Simulation summary

C14H12CaN2O10 (P-1) | r2SCAN + SOC | energy separation of the spin-split valence bands 0.00 meV | k-linear spin-splitting coefficient of the valence band 0.00 eV Å | energy separation of the spin-split conduction bands 0.00 meV | conduction band spin splitting parameter α<sub>c</sub> 0.00 eV Å
triclinic C<sub>6</sub>H<sub>13</sub>Cl<sub>2</sub>CoN<sub>5</sub>O<sub>4</sub> (P-1) | r2SCAN+rVV10 | m<sub>e</sub>* (DOS) 10 m₀ | effective density of states in the conduction band at room temperature 7.9e+20 cm⁻³ | ΔE to next CB (same spin) 0.00 eV | m*<sub>DOS</sub>,h 23 m₀ | effective density of states at the valence band edge at room temperature 2.8e+21 cm⁻³ | E(VB) − E(VB−1) in the spin channel of the valence-band maximum 0.00 eV